First-principles data

r²SCAN+rVV10 gives monoclinic In₂SnO₄ (Pc) a magnetic moment per atom of 0.00 Bohr magnetons per atom.
DFT (r2SCAN) gives rhombohedral NbRh₃Bi₁₂ (R3̄) a maximum local magnetic moment of 1.13 Bohr magnetons, a J_s of 0.00 T, a spin polarization ratio at the Fermi energy (absolute value) of 0.00 % and a magnetic energy difference ΔE = E_other − E_FM (lowest-energy other order) of -32 meV per magnetic atom.
DD-r²SCANH with spin-orbit coupling predicts that Ag2SiO3 (Aem2) has a theoretical band-gap energy of 2.77 eV.
DFT (r2SCAN) predicts that BaBi2O5 (Cmcm) has a formation enthalpy of -1.58 eV atom⁻¹.
DFT (r2SCAN) gives tetragonal MnFe₃PtB₄ (P4₂mc) a K_0 of 237 GPa.
r²SCAN+rVV10 predicts that monoclinic RuO(NO₃)₂ (P2₁/c) has a magnetic moment per atom of 0.00 Bohr magnetons per atom.
DFT (r2SCAN) gives a (120)-oriented orthorhombic ZnVN₂ surface (Pna2₁) a surface energy σ of 1.30 J/m².
the learned potential PET-MAD, at its own relaxed structure and not DFT's predicts that monoclinic BaSiS₃ (P2₁/c) has a V_0 (MLIP-relaxed structure) of 27.10 Å³/atom, a formation energy from a machine learning potential at its own optimized geometries of -1.563 eV atom⁻¹ and a ΔE_MLIP vs. competing phases (all phases MLIP-relaxed) of 15 meV/atom.
DFT (r2SCAN) predicts that Ba3NiTe4 (P4/nmm) has a magnetic moment per atom of 0.00 Bohr magnetons per atom.
DFT (r2SCAN) gives orthorhombic GdNbSiN₄ (Pna2₁) a cell volume per atom of 13.3 Å³/atom.
DFT (r2SCAN) gives trigonal Mn₂FeIr (P3₁21) a K_0 of 145 GPa.
DFT (r2SCAN) predicts that a (010)-oriented monoclinic ZrTiO₄ surface (C2/c) has a surface energy σ of 0.76 J/m².
DFT (r2SCAN) gives monoclinic Ga₂B₃ (C2/m) a density of 4.84 g/cc, an energy relative to competing phases of 121 meV/atom, an E_coh of 4.73 eV atom⁻¹ and an electronic DOS g(E_F) of 0.13 per eV per atom.
DFT (r2SCAN) predicts that monoclinic MnMoO₆ (Pc) has a density of 4.35 g/cc, an energy relative to competing phases of 296 meV/atom, an E_coh of 4.73 eV atom⁻¹ and an electronic DOS g(E_F) of 0.24 per eV per atom.
r²SCAN+rVV10 predicts that triclinic Bi₂SO₅ (P1) has a magnetic moment per atom of 0.00 Bohr magnetons per atom.
r²SCAN+U predicts that orthorhombic CuMgO₂ (Pmma) has a formation enthalpy of -1.90 eV atom⁻¹.